* bare W(110), surface W atom (bonded to 2 H and 10 W, and to C of the adsorbate; level with the adsorbate-free surface's top heavy atom) beside reacted Hf(NMe2)4 (split into C8H23HfN4 (on W) and H (on W)), coverage 0.88 per nm²: RPBE ΔSCF on r2SCAN+rVV10 geometries (remark: its lab check passed, but had no case like this; other products may be lower) W 4f7/2 core-level binding energy (CLBE, Fermi-level reference, aligned to one measured peak) 31.31 eV, XPS chemical shift of W 4f7/2 from the substrate component -0.08 eV